According to r2SCAN+U, under hydrostatic pressure, V2SiO4 (space group Fd-3m, No. 227) has a bulk modulus under hydrostatic pressure of 204 GPa. According to r2SCAN, under hydrostatic pressure, MnBe3 (space group I4/mmm) has a bulk modulus under hydrostatic pressure of 166 GPa. At the r2SCAN, under hydrostatic pressure level, CsNa7S20 (space group P2_1/c, No. 14) shows a bulk modulus under hydrostatic pressure of 17 GPa. At the r2SCAN, under hydrostatic pressure level, ZnMoN2 (space group R3m) shows a bulk modulus under hydrostatic pressure of 259 GPa. According to r2SCAN, under hydrostatic pressure, CoGeS3 (space group C222_1, No. 20) has a bulk modulus under hydrostatic pressure of 39 GPa. At the r2SCAN, under hydrostatic pressure level, K3Ni3GeTa3O17 (space group P3m1, No. 156) shows a bulk modulus under hydrostatic pressure of 196 GPa.